First-principles data

* amorphous InGaZnO4, O atom (neighbours Ga at 1.88 Å (which has 4 O), Ga at 1.95 Å (5 O), Zn at 2.03 Å (4 O), In at 2.14 Å (5 O)), defect-free, quenched sample 8, 1 eV broadening, energy scale calibrated to ZnO's measured peak: r2SCAN with half a core hole (remark: not checked against measurements; a learned potential made the glass) O K-edge peak absorption cross section (single peak) 1.38 Mb
* the gas-phase protolysis GaF3 + HCOOH → Ga(HCOO)F2 + HF: CCSD(T)//ωB97X-D3(BJ) 298 K reaction enthalpy -56.2 kJ/mol
* 3-layer MoS2 with AbA BcB AbA stacking, registry given bottom first, anions in caps: r2SCAN+rVV10 interlayer gap d between layers 1 and 2 from the bottom, measured between facing atomic planes 3.102 angstrom, interlayer gap d between layers 2 and 3 from the bottom, measured between facing atomic planes 3.102 angstrom
* amorphous phase of In-Ga-Zn-O with 3:1:1 cation stoichiometry, O atom (bonded to 3 In; 2.64 Å from the defect) at an O vacancy holding two H (charge 0; as two H on metals; the missing O was bonded to 3 In; nearest metals In at 2.0 Å, In at 2.2 Å, In at 2.5 Å, Zn at 2.6 Å and In at 3.6 Å): r2SCAN meta-GGA (remark: such values missed their lab check; a learned potential made the glass) nuclear quadrupole coupling constant C_Q of ¹⁷O 5.15 MHz, quadrupolar asymmetry parameter ηQ 0.33
* RhAl (Pm-3m), Rh–vacancy pair on the Al sublattice: RPBE (remark: the same calculation in r2SCAN missed its lab check on diffusion in compounds) activation energy for migration 1.82 eV, activation energy for diffusion (formation + migration), stoichiometric crystal at 300 °C 5.06 eV
* hydroxylated (-111) face of monoclinic-phase HfO2 bearing 2.3 terminal and 2.3 bridging OH groups per square nanometer, surface O atom (bonded to 3 Hf, and to Zr of the adsorbate; 1.3 Å below the adsorbate-free surface's top heavy atom) beside the adsorbed product of the step O-H* + Zr(NMe2)4 → O-Zr(NMe2)3* + HNMe2, at a coverage of 0.76/nm²: r2SCAN ΔSCF on r2SCAN+rVV10 geometries (remark: its lab check passed, but had no case like this; the product may have lower forms) O 1s core ionization energy (relative to the vacuum level of the surface with no adsorbate, calibrated using one experimental peak) 535.08 eV, O 1s relative binding energy (substrate line set to zero) -0.12 eV, O 1s core-level shift excluding final-state screening, relative to the same line of the substrate -0.09 eV, O 1s final-state shift vs. the substrate line -0.03 eV
* adsorbate-free Mo(110), Mo atom (in Cl2Mo; bonded to 2 Cl, and to 4 Mo of the surface) of the adsorbed product of the step MoCl3* → MoCl2* + Cl* (earlier: MoCl5 dissociates at its bond to Cl, then the fragment gives Cl to the face), at a coverage of 0.89/nm²: RPBE ΔSCF on r2SCAN+rVV10 geometries (remark: not checked against measurements; the product may have lower forms; less sure for a transition metal in a compound) Mo 3d5/2 core-level shift vs. Mo bonded to 6 C in gaseous molybdenum hexacarbonyl (adsorbate-free surface work function added) -2.86 eV
* pristine p(2×2)-reconstructed Ge(100) with buckled dimers, surface Ge atom (bonded to 3 Ge, and to F of the adsorbate; 0.5 Å below the adsorbate-free surface's top heavy atom) beside reacted NF3 (split into F2N (on Ge) and F (on Ge)), at a coverage of 0.78/nm²: r2SCAN+rVV10 (remark: other products may be lower) d_min(Ge–Ge) 2.46 angstrom, longest Ge–Ge bond length 2.51 angstrom, Ge–F(ads) bond length 1.75 angstrom
* methylated amorphous SiO2 (a model of SiOCH), with 2.8 Si-CH3 and 1.4 OH per nm², reaction O-H* + Ru(acac)2(CO)2 → O-Ru(acac)(CO)2* + Hacac (Ru(acac)2(CO)2 = bis(acetylacetonato)dicarbonylruthenium), 1.45 nm² cell: r2SCAN+rVV10 (remark: not checked against measurements; one patch of a glass that a learned potential made; the slab may have a lower form) E(adsorbed products) − E(separated reactants) -0.71 eV, reaction energy from the separated reactants to the separated products 1.14 eV, overall energy change from isolated reactants to isolated products (with annealing of the surface) 0.84 eV, byproduct desorption energy, E_des 1.85 eV
* In,Ta co-doped antipolar orthorhombic Pbca HfO2 with 12.5% In and 12.5% Ta on the cation sites, zero pressure, one Hf24In4Ta4O64 SQS: HSE06 on r2SCAN+rVV10 geometries (remark: not checked against measurements) top of the occupied states relative to that of the polar Pca2_1 phase, anion-aligned -0.01 eV, lowest unoccupied level relative to that of the polar Pca21 phase, aligned at the anions -0.09 eV
* amorphous AlOF model, reaction Al* + 3 F* + 3 H2(g) → Al vacancy + AlH3(g) + 3 HF(g) at a top Al atom (originally bonded to 4 F and 2 O), reconstructed surface, 1.39 nm² cell: rev-vdW-DF2//r2SCAN+rVV10 (remark: r2SCAN+rVV10 missed its lab check on which materials etch; one site of one small amorphous model) overall reaction energy, normalised to the number of atoms removed 9.78 eV
* clean ruthenium (0001) surface, reaction Hf(NMe2)4 → C8H23HfN4* + H* (by C-H scission; Hf(NMe2)4 = tetrakis(dimethylamido)hafnium) at a full inhibitor layer of pyridine (bound by pyridine → pyridine*; 2.5 per nm²), 1.57 nm² supercell: r2SCAN+rVV10 (remark: not checked against measurements; the inhibitors move aside, over an unknown barrier) E(adsorbed products) − E(separated reactants) -0.34 eV